Computed values

* Nd3TaO7 [C2221], at 600 K: r²SCAN frequency below which heat is carried (50%) 51 cm-1, frequency below which heat is carried (90%) 197 cm-1
* ullmannite-type IrSbSe [P2<sub>1</sub>3, No. 198], CB electrons: r²SCAN with spin–orbit coupling (remark: The undoped crystal's own electrons and holes change the coefficient by 10 μV/K or more up to 10¹⁸ per cm³ at 900 K, and the second set's often at heavier doping and lower temperature too. Those values hang on the gap, and on giving electrons and holes the same relaxation time. r2SCAN usually makes a gap too narrow. HSE06 gives these bands a gap of 1.82 eV) Seebeck coefficient at 300 K (doping 1e+18 per cm³) -666 μV/K, Seebeck coefficient at 300 K (doping 1e+19 per cm³) -468 μV/K, Seebeck coefficient at 300 K (doping 1e+20 per cm³) -275 μV/K, Seebeck coefficient at 300 K (doping 1e+21 per cm³) -114 μV/K
* epsilon-iron oxyhydroxide, at 600 K: r²SCAN+U lattice thermal conductivity within one 100 nm grain (a) 6.3 W/(m K), lattice thermal conductivity within one 100 nm grain (b) 3.8 W/(m K), lattice thermal conductivity within one 100 nm grain (c) 4.7 W/(m K)
* BaW2TeO9 [P21]: r²SCAN largest shear thickness coupling k2 5.3 %, largest clamped film e31f 0.59 C/m², largest harvesting figure 1.6 GPa